Simulation summary

Task: estimate the LDA on r2SCAN geometries result for the (0001) extrinsic stacking fault in GaP (P63mc).
Answer: step in an electron's potential energy across the fault (going towards the cation face) 0.024 eV

Q: What does HSE06 on r2SCAN geometries give for the (111) extrinsic stacking fault in CdTe (F-43m)?
A: The step in an electron's potential energy across the fault (going towards the cation face) is 0.017 eV.

Q: What does HSE06 on r2SCAN geometries give for the twin-like I3 (T2) stacking fault on (0001) planes in AlN (P63mc)?
A: The step in an electron's potential energy across the fault (going towards the cation face) is -0.575 eV.

Q: What does LDA on r2SCAN geometries give for the twin-like I3 (T2) stacking fault on (0001) planes in InAs (P63mc)?
A: The step in an electron's potential energy across the fault (going towards the cation face) is -0.012 eV.

Q: What does HSE06 on r2SCAN geometries give for the intrinsic stacking fault on (111) in BN (F-43m) (under 2% tensile biaxial strain in the plane)?
A: The step in an electron's potential energy across the fault (going towards the cation face) is 0.115 eV.

Task: estimate the LDA on r2SCAN geometries result for the intrinsic stacking fault on (111) in GaSb (F-43m) (under 2% tensile biaxial strain in the plane).
Answer: step in an electron's potential energy across the fault (going towards the cation face) -0.006 eV

Task: estimate the HSE06 on r2SCAN geometries result for the ISF lying in the (111) plane of InP (F-43m) (2% in-plane biaxial tension (strain)).
Answer: step in an electron's potential energy across the fault (going towards the cation face) 0.057 eV

Q: What does LDA on r2SCAN geometries give for the I1 stacking fault on (0001) in InN (P63mc) (under 2% tensile biaxial strain in the plane)?
A: The step in an electron's potential energy across the fault (going towards the cation face) is -0.122 eV.